Calculated properties

According to r²SCAN, Y4N3 [Pm-3m] has a formation energy from the elements of -1.58 eV/atom.